DFT results

- LuAgSn (space group No. 186): r2SCAN heat of formation -0.55 eV/atom
- P2OSF4 (space group No. 36): r2SCAN+D4 heat of formation -2.08 eV/atom
- Zr2NbC (space group No. 194): r2SCAN heat of formation -0.35 eV/atom
- RbScHfO4 (space group No. 12): HSE06 heat of formation -3.21 eV/atom
- Li2ZnO2 (space group No. 16): r2SCAN heat of formation -1.74 eV/atom
- AgSe2 (space group No. 58): r2SCAN heat of formation -0.09 eV/atom
- Ba3Ho4O9 (space group No. 174): r2SCAN heat of formation -3.40 eV/atom
- BeBON (space group No. 160): PBE heat of formation -1.83 eV/atom
- Cs7Mn2F11 (space group No. 139): r2SCAN+U heat of formation -2.96 eV/atom
- TiVO4 (space group Cmmm): r2SCAN+U heat of formation -2.85 eV/atom
- Ni3GeP2 (space group Cc), no spin: r2SCAN heat of formation -0.41 eV/atom
- BaCuSF (space group No. 129): r2SCAN heat of formation -2.28 eV/atom
- B2O3 (space group No. 9): HSE06 heat of formation -2.46 eV/atom; vs experimental value: B2O3 (hexagonal, P3121): formation enthalpy = -1272.8 kJ/mol (298 K)
- Cs2AgCl4 (space group P4/mmm): r2SCAN+rVV10 heat of formation -1.60 eV/atom
- NiMn2Cr2Se6 (space group No. 148): r2SCAN heat of formation -0.77 eV/atom
- Cu2MnO4 (space group P21/c): r2SCAN heat of formation -1.25 eV/atom